* CaLaIrCu (No. 38): r2SCAN meta-GGA N(EF) 0.55 per eV per atom
* CaNiGe2 (Cmcm): r2SCAN meta-GGA N(EF) 0.42 per eV per atom
* Ba3NbP4 (No. 62): r2SCAN+rVV10 N(EF) 0.12 per eV per atom
* Hf4Fe7Ge6 (No. 229): r2SCAN meta-GGA N(EF) 0.45 per eV per atom
* NbRh2Cu (P4/mmm): r2SCAN meta-GGA N(EF) 0.22 per eV per atom
* Y3MgAu3In2 (No. 38): r2SCAN meta-GGA N(EF) 0.50 per eV per atom
* ordered SnTe0.8S0.2 (No. 139): r2SCAN+rVV10 N(EF) 0.047 per eV per atom
* Sc8Ge3Se4S (No. 166): r2SCAN meta-GGA N(EF) 0.25 per eV per atom
* Mg7Au2Ga (No. 156): r2SCAN meta-GGA N(EF) 0.35 per eV per atom
* LaZn3In (No. 67): r2SCAN meta-GGA N(EF) 0.42 per eV per atom
* Pd3CuAu12 (No. 123): r2SCAN meta-GGA N(EF) 0.35 per eV per atom
* SrRu3O9 (No. 11): r2SCAN meta-GGA N(EF) 0.38 per eV per atom